Compound & Case & Method & Remark & Result \\
\hline
splitting of the SiF-Si surface dimer at its Si-Si bond by HF$_2$⁻ dissolved in water, on a nine-atom Si(100) cage with added H termination that models silicon & associative pathway, 3 additional explicit waters, etchant concentration 1 mol/L & ωB97M-V/SMD//B3LYP-D4 & this method missed its lab check & Gibbs energy of the reactant complex relative to the separated reactants (25 °C) 30.6 kJ/mol; Gibbs energy of the first transition state relative to the separated reactants (Si-F forms, 25 °C) 43.9 kJ/mol; Gibbs energy of the first intermediate relative to the separated reactants (adduct, 25 °C) 26.9 kJ/mol; Gibbs energy of the second transition state relative to the separated reactants (Si-Si breaks, 25 °C) 35.5 kJ/mol; Gibbs energy of the second intermediate relative to the separated reactants (with the bond broken and a new group on the center, 25 °C) 35.0 kJ/mol; Gibbs energy of the third transition state relative to the separated reactants (Si-O forms and 2 H transfers, 25 °C) 58.1 kJ/mol \\
oxidation of the Si–Si bond in the silicon cluster model SiH(SiH$_3$)$_2$-SiH$_3$ by ClO⁻ in aqueous solution & oxidation in a single elementary step, 1 molar etchant, 3 more waters included explicitly & LC-ωPBE-D3(BJ)/SMD//B3LYP-D4 & this method missed its lab check & Gibbs energy of the reactant complex relative to the separated reactants (25 °C) 42.2 kJ/mol; Gibbs energy of the transition state relative to the separated reactants (2 Si-O bonds form, Si-Si breaks and O-Cl breaks, 25 °C) 77.2 kJ/mol; Gibbs energy of the product complex relative to the separated reactants (25 °C) -431.2 kJ/mol \\